We ran DFT-r2SCAN on the EuRu<sub>2</sub>Si<sub>2</sub> (001) surface (I4/mmm) (top layer a half-occupied layer of Eu, then Si) and found that its magnetization integrated within the sphere around each topmost Eu atom is 6.84 μB. We ran r²SCAN+U on the (100) surface of NaDyNiWO6 (P21) (ending in O over O, O and Dy) (remark: 4f moments left out) and found that its magnetization integrated within the sphere around each topmost Ni atom is 1.60 μB. We ran DFT-r2SCAN on the Np<sub>2</sub>Se<sub>5</sub> (101) surface (P4<sub>2</sub>/nmc) (top layer a half-occupied layer of Se, then NpSe) and found that its magnetization integrated within the sphere around each topmost Np atom is 3.33 μB. We ran DFT-r2SCAN on the Ba<sub>6</sub>Cl<sub>2</sub>O<sub>12</sub>PtRu<sub>2</sub> (10-10) surface (P-3m1) (top layer Ba<sub>3</sub>OCl, then O) and found that its magnetization integrated within the sphere around each topmost Ru atom is 1.39 μB.